Calculated properties

Formula  Symmetry  System  Method  Valence band maximum below the vacuum level [eV]
BiSbSe3  -  sheet  PBEsol+D3(BJ)  5.68
ilmenite lithium metaniobate  -  (0001) slab, 9.4 Å film  DFT (PBE)  6.94
antifluorite dilithium selenide  -  (1 1 1) slab, 6.9 Å film  r2SCAN meta-GGA  4.87
Hf₂N₂O  I4/mmm  (1 0 1) slab, 7.4 Å film  HSE06@PBE  5.79
dicalcium lead tetraoxide (Ca₂PbO₄)  Pbam  (0 1 0) slab, 19.8 Å film  HSE06@PBE  6.15
ordered Sc₀.₅Al₀.₅N  R3̄m  (101̄0) slab, 5.3 Å film  DFT (PBE)  4.48
indium monobromide (InBr)  Cmcm  (0 1 0) slab, 6.0 Å film  DFT (PBEsol)  4.95
wurtzite aluminum monophosphide  P6₃mc  (101̄0) slab, 16.6 Å film  PBE+D3(BJ)  5.53
Cd₂HgCl₆  C2/m  sheet, 2 layers  PBE+D3(BJ)  7.67
α-hafnium nitride bromide  -  sheet, 3 layers  PBE+D3(BJ)  6.09
Cd3SeTe2  Imm2  (010) surface, 20.2 Å film  r2SCAN meta-GGA  5.60
TiSn₃S₇Se  Cm  sheet, 1 layer  r²SCAN+D3(BJ)  6.77